1. GeVF5 in C2/c: r²SCAN+U (remark: without LO-TO splitting) highest Γ-point phonon frequency 591 cm-1
2. CaAlSiN₃ in P2₁, p-type conduction: HSE06 + spin-orbit coupling maximum power factor per unit relaxation time (PF/τ) at 300 K 11 ×10¹⁰ W/(m K² s), maximum power factor per unit relaxation time (PF/τ) at 600 K 24 ×10¹⁰ W/(m K² s), maximum power factor per unit relaxation time (PF/τ) at 900 K 35 ×10¹⁰ W/(m K² s)
3. wurtsalt ZnZrN₂, temperature: 300 K: r²SCAN median mean free path Λ of thermal energy carriers 21 nm, median velocity of the phonons responsible for heat conduction 3.4 km s⁻¹, median lifetime of the phonons responsible for heat conduction 4.6 ps
4. Y2GeO5 in Pnma, at 600 K: r²SCAN frequency below which phonons contribute 50% of κL 59 cm-1, frequency below which phonons contribute 90% of κL 178 cm-1
5. LiCa₃RuO₆ in R-3c: r²SCAN Li-projected mean phonon frequency 293 cm-1, Ca-projected mean phonon frequency 218 cm-1, Ru-projected mean phonon frequency 270 cm-1, O-projected mean phonon frequency 394 cm-1
6. Ba₃Te₂S in P-3m1: r²SCAN + spin-orbit coupling σ/τ (undoped, 900 K) 0.00022 ×10¹⁸ per Ω m s
7. Sn₂Se₃ in P-3m1: r²SCAN+rVV10 volume per atom 26.1 Å³/atom
8. PbFCl-type HoSF, p-type conduction: r²SCAN + spin-orbit coupling thermoelectric power at 900 K and a carrier density of 1e+18 cm⁻³ 697 uV/K, thermoelectric power at 900 K and a carrier density of 1e+19 cm⁻³ 499 uV/K, thermoelectric power at 900 K and a carrier density of 1e+20 cm⁻³ 308 uV/K, thermoelectric power at 900 K and a carrier density of 1e+21 cm⁻³ 156 uV/K